At the transition-state theory on r2SCAN+rVV10 level, the reaction OH* + OctSH → C8H17S* + H2O (OctSH = 1-octanethiol) on amorphous SiO$_2$ with 4.1 OH per 100 Å² of surface (2.90 nm² periodic slab, gas held at 10 Pa) (remark: this method missed its lab check on sticking probabilities; one patch of a glass that a learned potential made; the slab has a lower form) shows an E$_a$(from adsorbed state, 250 °C) in the Arrhenius rate law of 1.68 eV, a log10(A / s⁻¹) for the reaction from the adsorbed state at 250 °C of 11.1, a log10 of the forward rate constant from the adsorbed state (s⁻¹) at 250 °C of -5.1, a log10 of the backward rate constant (s⁻¹) at 250 °C of -0.3 and a log10 of the reactive sticking coefficient at 250 °C of -14.6.
At the transition-state theory on ωB97M-V//r2SCAN+rVV10 level, the reaction N-H* + Ru(cymene)(chd) → N-Ru(cymene)(chd·H)* (Ru(cymene)(chd) = (1,3-cyclohexadiene)(p-cymene)ruthenium) at a full inhibitor layer of acetic acid (bound by AcOH + NH2* → C2H3O2* + NH3; 4.3 per nm²), less one molecule per cell, on amorphous Si$_3$N$_4$ with 4.3 NH$_2$ and 4.3 NH per 100 Å² of surface (1.16 nm² periodic slab, gas held at 10 Pa) (remark: not checked against measurements; a spectator ligand has slipped on or left its metal; an unconfirmed saddle; its edge-sharing tetrahedra may be unusually reactive; one patch of a glass that a learned potential made; the slab has a lower form; with estimated vibrations) shows an E$_a$(from adsorbed state, 250 °C) in the Arrhenius rate law of 2.56 eV, a log10 of the forward rate constant from the adsorbed state (s⁻¹) at 250 °C of -10.4, a log10 of the backward rate constant (s⁻¹) at 250 °C of 3.0 and a log10 of the one-way (forward) rate per site in s⁻¹ at 250 °C, with no reverse reaction of -14.1.
At the transition-state theory on r2SCAN+rVV10 level, the reaction O-H* + TiCl4 → O-TiCl3* + HCl on amorphous HfO2 with 6.7 OH per nm² (1.19 nm² cell, gas at 10 Pa) (remark: this method missed its lab check on sticking probabilities; includes a surface proton's move; one patch of a glass that a learned potential made; the adsorbed molecule has a nearly broken bond) shows an E$_a$(from adsorbed state, 250 °C) in the Arrhenius rate law of 0.75 eV, a log10(A / s⁻¹) for the reaction from the adsorbed state at 250 °C of 12.8 and a log10 of the forward rate constant from the adsorbed state (s⁻¹) at 250 °C of 5.6.
At the transition-state theory on rev-vdW-DF2//r2SCAN+rVV10 level, the reaction SiMe2Cl2 → C2H5Cl2Si* + H* (by C-H scission; SiMe2Cl2 = dichlorodimethylsilane) on bare Ru(0001) (1.01 nm² cell, gas at 10 Pa) (remark: this method missed its lab check on sticking probabilities) shows an E$_a$(from adsorbed state, 250 °C) in the Arrhenius rate law of 0.37 eV, a log10 of the forward rate constant from the adsorbed state (s⁻¹) at 250 °C of 8.4, a log10 of the backward rate constant (s⁻¹) at 250 °C of 4.0 and a log10 of the reactive sticking coefficient at 250 °C of -2.4.
At the transition-state theory on optB88-vdW//r2SCAN+rVV10 level, the reaction HfI4 → HfI3* + I* at a full inhibitor layer of pyridine (bound by pyridine → C5H4N* + ½ H2; 4.7 per nm²) on clean W(110) surface (1.48 nm² periodic slab, gas held at 10 Pa) (remark: not checked against measurements; from a constrained structure, not a true saddle; the inhibitors move aside, over an unknown barrier; with estimated vibrations) shows an E$_a$(from adsorbed state, 250 °C) in the Arrhenius rate law of 0.74 eV, a log10 of the forward rate constant from the adsorbed state (s⁻¹) at 250 °C of 5.0, a log10 of the backward rate constant (s⁻¹) at 250 °C of 12.6 and a log10 of the one-way (forward) rate per site in s⁻¹ at 250 °C, with no reverse reaction of -4.0.